Computed values

* VWAsP [Pmn21]: PBEsol volume per atom 15 Å³/atom
* In3Se4 [R-3m], Sb substituting for In (6-fold site), 1/12 substitution: rVV10 substitution energy 0.9 eV
* Y6AsSb5 [C2/m], neutral Sb vacancy (site 1 of 3), relative to the pure elements, supercell of 36 atoms: MACE-MPA-0 (machine-learned potential) formation energy 2.7 eV
* BaSbAsO6 [P312]: PBEsol computed band gap Eg 3.2 eV
* Zn8SSeTe6 [Pmm2], neutral Te vacancy (site 1 of 3), relative to the pure elements, supercell of 32 atoms: LDA (remark: doubtful: it includes the strain energy of another functional's geometry) formation energy 4.1 eV
* MgCd2ZnSe4 [P3m1], (11-20) surface plane, 4.2 Å slab: PBEsol electron affinity 3.6 eV
* Ta2W3Si10 [C2/m], (100) surface plane, 12.5 Å slab: mTASK electron work function 4.2 eV
* LaScAgGa [F-43m], neutral Ag vacancy, supercell of 32 atoms: r2SCAN average outward relaxation of the first-neighbor shell around the defect -0.043 Å, largest host-atom relaxation distance 0.178 Å